According to r2SCAN, CoNiF2Br2 (Pm) (remark: doubtful: it includes the strain energy of another functional's geometry) has a ΔE_mix vs. P21/m CoFBr and P21/m NiFBr of 3.539 meV per atom. According to HISS, Ni₃CoF₄Br₄ (Cm) (remark: not the ground state; doubtful: it includes the strain energy of another functional's geometry) has a ΔE_mix vs. P21/m CoFBr and P21/m NiFBr of 0.548 meV per atom.